DFT results

formula & theory & interface energy [J/m2] \\
\hline
TiN contact on 4H-SiC(0001) & r²SCAN & 1.04 \\
PdZn contact on O-terminated diamond(100) & r²SCAN & -1.16 \\
TaNi$_2$ contact on GaP(100) & r²SCAN & 0.87 \\
MgRh contact on diamond(110) & r²SCAN & 3.70 \\